Calculated properties

## ordered Mg0.75Zn0.25S (space group P-43m, #215)
PET-OMat-S (machine-learned potential) results
ZnS–MgS mixing energy (F-43m endmembers as reference): 9.737 meV/atom

## ordered Mg0.5Zn0.5S (space group P-4m2, #115)
MACE-MPA-0 (machine-learned potential) results
ZnS–MgS mixing energy (F-43m endmembers as reference): 11.11 meV/atom